[DFT (PBE)] C2SiZr (space group P6_3mc): volume = 14 Å³/atom